Sn3Te [P4/mmm], Pb substituting for Sn (next to 4 Sn and 2 Te), 1 in 24 by r2SCAN meta-GGA -> density of states within about 0.4 eV of the Fermi level 0.412 states/eV per atom
RbSb [#19], (001) facet, film 19.1 angstroms in thickness by r2SCAN+rVV10 -> ionization energy 2.3 eV